- rhombohedral Ta4In3BaO12 [R-3m, rhombohedral], (0001) slab: r2SCAN specific surface energy 0.85 J m-2
- Al5O6(AsO4) [Pmn21]: HSE06 computed minimum direct band gap 5.83 eV